Simulation summary

## reactant complex of the gas-phase oxidative addition Ir(acetylacetonate)(CO) + HBr → IrH(acetylacetonate)Br(CO), singlet; acac: acetylacetonate
ωB97X-D3(BJ) results
scissile Br–H bond distance: 1.43 Å
bromine-hydrogen bond order from Mayer analysis for the bond that the reaction breaks: 0.93
r_Ir–Br (bond formed during the reaction): 2.45 Å
Ir-Br Mayer bond order (bond formed by the reaction): 0.54
r_Ir–H (bond formed during the reaction): 2.93 Å
Ir-H Mayer bond order (bond formed by the reaction): 0.00